First-principles data

We ran DFT (LDA) on wurtzite AlN with La on 8.33% of the cation sites ((0001) film at -3% biaxial strain, one quasi-random Al44La4N48 cell, uniform polarization reversal through the layered hexagonal structure) (remark: not checked against measurements) and found that its energy barrier for polarization reversal is 581.5 meV per formula unit, its ΔE between final and initial polarization states, E_final − E_initial, with dopants kept on their original sites is 0.2 meV per formula unit and its ½ΔP on switching, c-axis component is 143.7 μC/cm². We ran DFT (LDA) on perovskite SrTiO₃ with 1 Ti replaced by Hf in a supercell of 4 formula units ((110) layer biaxially strained by -2%, P1 space group, pseudocubic a axis no longer than b) (remark: not checked against measurements; for one orientation of the dopants; the cell is polar, so this may be a frozen ferroelectric's response; omits the quantum motion that keeps real SrTiO3 non-polar; includes local shifts around the defects) and found that its ionic polarisation using formal charges is 6.0 μC/cm².